DFT results

With MACE-MPA-0 (machine-learned potential), we obtain for ScZnIn2 in P4/mmm a formation energy of -0.31 eV per atom. Calculations on AgCu<sub>2</sub>AsSe<sub>4</sub> in I-42m, No. 121 with HSE06 hybrid DFT yield a formation energy of -0.22 eV per atom. Calculations on Ag<sub>5</sub>HF<sub>4</sub> in R-3m, No. 166 with GGA-PBEsol yield a formation energy of -0.70 eV per atom. With WC, we obtain for KFeF6 in R-3 a formation energy of -2.11 eV per atom. With SevenNet-l3i5 (machine-learned potential), we obtain for YZrTaO<sub>6</sub> in P-31c, No. 163 a formation energy of -3.23 eV per atom. Calculations on Mg<sub>8</sub>Ag<sub>6</sub>AlIn in I4/mmm, No. 139 with GGA-PBEsol yield a formation energy of -0.19 eV per atom. Calculations on FeIr3Ga4 in Im-3m with r2SCAN meta-GGA yield a formation energy of -0.31 eV per atom. With GGA-PBEsol, we obtain for Pd<sub>3</sub>Te<sub>2</sub> in Cmcm, No. 63 a formation energy of -0.35 eV per atom. Calculations on Ca<sub>2</sub>FeIr<sub>4</sub>Ge<sub>3</sub> in P-4m2, No. 115 with r2SCAN meta-GGA yield a formation energy of -0.63 eV per atom. With r2SCAN meta-GGA, we obtain for SrIrO3 in Imma a formation energy of -1.79 eV per atom. With r2SCAN+rVV10, we obtain for ZrSn<sub>2</sub>S<sub>4</sub>Se<sub>2</sub> in C2/m, No. 12 a formation energy of -0.88 eV per atom. With DFT-LDA, we obtain for Rb<sub>2</sub>AuBi in Cmcm, No. 63 (remark: doubtful: it includes the strain energy of another functional's geometry) a formation energy of -0.42 eV per atom. Calculations on BaAg<sub>2</sub>SnTeS<sub>2</sub>Se in P1, No. 1 with HSE06 hybrid DFT (remark: doubtful: it includes the strain energy of another functional's geometry) yield a formation energy of -0.79 eV per atom. Calculations on ZrVSe<sub>4</sub> in P2/m, No. 10 with vdW-DF-C09 (remark: doubtful: it includes the strain energy of another functional's geometry) yield a formation energy of -1.02 eV per atom. Calculations on MgAg<sub>2</sub>TeSe<sub>4</sub> in Imma, No. 74 (Imma order with 46% unlike pairs) with PET-OMAD-S (machine-learned potential) yield a formation energy of -0.32 eV per atom. With GGA-PBEsol, we obtain for MgSc<sub>5</sub>Mn<sub>3</sub>Ni<sub>3</sub> in Imm2, No. 44 a formation energy of -0.05 eV per atom. Calculations on MoZrSe3Te in Pm with r2SCAN+rVV10 yield a formation energy of -0.83 eV per atom. Calculations on Ba<sub>5</sub>Zn<sub>6</sub> in P-6m2, No. 187 with SCAN+rVV10 yield a formation energy of -0.18 eV per atom. Calculations on CoNiAl<sub>2</sub> in I4/mmm, No. 139 with GGA-PBEsol yield a formation energy of -0.63 eV per atom. With DFT-LDA, we obtain for NaInP in P-1, No. 2 a formation energy of -0.32 eV per atom. Calculations on PbGd<sub>2</sub>NiO<sub>5</sub> in Immm, No. 71 with GGA-PBEsol yield a formation energy of -2.30 eV per atom. Calculations on Ga<sub>3</sub>PAs<sub>2</sub> in C2/m, No. 12 (C2/m order with 50% unlike pairs) with DFT-LDA (remark: doubtful: it includes the strain energy of another functional's geometry) yield a formation energy of -0.07 eV per atom. With DFT-LDA, we obtain for Ga<sub>2</sub>Se<sub>3</sub>S<sub>2</sub> in Cm, No. 8 a formation energy of -0.48 eV per atom. Calculations on Sr5LaN4 in C2/m with GGA-PBEsol yield a formation energy of -0.74 eV per atom.